Within r2SCAN, Ba3ZnB5O14P (Pmn21) is found to have a mean atomic volume of 12.6 Å3/atom.
Within r²SCAN+rVV10, MoCu2Br6 (C2/m) is found to have a ΔHf of -0.55 eV/atom.
A neutral vacancy on the Mn sublattice in Pt2MnCa2 (Immm) (Mn-rich) was studied in r2SCAN, where its formation energy equals 1.08 eV.
The (102) surface of chalcopyrite CuInS2 (I-42d) was studied in r²SCAN+rVV10, where its surface energy equals 0.71 J m-2.
The (10-10) surface plane of AlSrLiF6 (LiSAF) was studied in HSE06, as a correction to r²SCAN+rVV10, where its IP (HSE06) equals 10.51 eV and its EA (HSE06, most stable surface) equals 0.68 eV.
Within HSE06, HgZn3Se4 (Pmn21) is found to have a calculated Eg^dir of 1.70 eV and a calculated Eg (with SOC) of 1.58 eV.
The (021) surface of Cu2VO3(AsO4) (Cm) was studied in r²SCAN+U+rVV10 (remark: may be polar), where its surface energy equals 0.75 J m-2.
A dilute As solute in Ti2Mo2C3 (C2/m) was studied in LDA, where its heat of solution of arsenic on the carbon sublattice equals 2.33 eV, its E_sol(As_C) at the solubility limit equals 3.61 eV and its As_C defect relaxation volume ΔV_rel equals 12.7 Å3.
Within HSE06, NaGeBO4 (I-4) is found to have a calculated Eg^dir of 6.86 eV, a mass density of 3.53 g/cm^3 and an energy above the convex hull of competing phases of 3 meV per atom.
Interstitial C in Hf3Pd12Zn (P4/mmm) was studied in r2SCAN, where its binding energy for single-C insertion equals -1.90 eV, its volume change on inserting one C atom equals 8.4 Å3 and its net spin moment change of the simulation cell after inserting one carbon atom equals 0.00 μB.
Within r2SCAN, Nb4Bi4PbBaO18 (Amm2) is found to have a Wulff shape flatness of 1.02.
Within r2SCAN, a neutral N vacancy in Ca5B3N6 (Im-3m) is found to have a vacancy-induced Δμ_tot of 0.00 μB.
Within r2SCAN, a neutral O vacancy in Ta2Nb3O12 (Pbcn) (O-rich) is found to have a formation energy of 6.03 eV.
Within r²SCAN, against HSE06's band edges, K on Sr's site in Ruddlesden–Popper Sr3Ti2O7 (I4/mmm) is found to have a donor transition level below the conduction band minimum of 2.81 eV, an EA − EV of 0.63 eV and a min(ET − EV, EC − ET) for the deepest defect level of 0.63 eV.
Within vdW-DF3-opt2, rhombohedral HoOF (remark: 4f moments left out) is found to have a net spin moment of 0.00 μB/atom.
Sn3Co2Fe (Cmmm) was studied in r2SCAN, where its net spin moment equals 0.00 μB/atom.
The (111) surface plane of WTaB (Cmcm) was studied in r2SCAN, where its ΔE_ads of undissociated H2O at the r²SCAN level equals -1.00 eV.
Ru3Ta2Ca (P-3m1) was studied in r2SCAN, where its mass density equals 11.89 g/cm^3, its crystal binding energy relative to isolated atoms equals 6.37 eV/atom and its Fermi-level density of states equals 0.223 per eV per atom.
Mo7WSc16O48 (Fmmm) was studied in r²SCANh, where its net spin moment equals 0.00 μB/atom.
Within r2SCAN, Ga2RuCe (Cmcm) is found to have a ΔHf of -0.66 eV/atom.
Within r2SCAN, BaSrNdSbO6 (F-43m) is found to have a ΔHf of -2.81 eV/atom.
Ca16GeV15O48 (P-1) was studied in r²SCAN+U, where its calculated energy band gap equals 0.47 eV.
BaCuSeF (P4/nmm) was studied in an optimally tuned hybrid (PBE-based), where its optimally tuned short-range exact-exchange fraction equals 25.9 % and its Wannier function spread (tuning orbital) equals 2.41 Å².
Within HSE06, Ti2Sr5N6 (P-1) is found to have a ΔHf of -1.13 eV/atom.
Within DD-RSH-CAM with spin-orbit coupling, In2GeSe (I-42d) is found to have a calculated DD-RSH-CAM minimum direct gap minus fundamental gap of 0.00 eV.
Within r2SCAN, the (110) surface plane of ceria (CeO2) (Fm-3m) is found to have a surface energy of 1.09 J m-2. In experiments on CeO2 (Fm-3m), the mean surface energy is 1.16 J/m² (surface enthalpy, anhydrous surface, averaged over facets, calorimetry on nanoparticles).
Within r2SCAN, the (210) surface plane of Y2LiSi2 (P4/mbm) is found to have a surface energy of 1.28 J m-2.
Within r2SCAN, the (001) surface plane of Hf2NaN3 (Cmcm) is found to have a surface energy of 1.02 J m-2.
The (10-3) surface of Ni9O10 (P-1) was studied in r2SCAN, where its ΔE_COOH* (r2SCAN) equals -0.58 eV, its ΔE_HCOO* (r2SCAN) equals -1.18 eV and its r²SCAN relative adsorption energy ΔΔE_ads(COOH − HCOO) equals 0.6 eV.
tetragonal MoBaO4 was studied in derived from HSE06, and from the study of self-trapping (r²SCAN, with the carrier's self-interaction removed), with any spin-orbit correction, where its calculated conduction band minimum relative to the small hole polaron level, with any spin-orbit correction to Eg equals 3.67 eV.
Within rev-vdW-DF2, the (0001) surface plane of nevskite (BiSe) is found to have a work function of 5.06 eV.
Within r2SCAN, MnYSi (Pnma) is found to have a ΔHf of -0.66 eV/atom.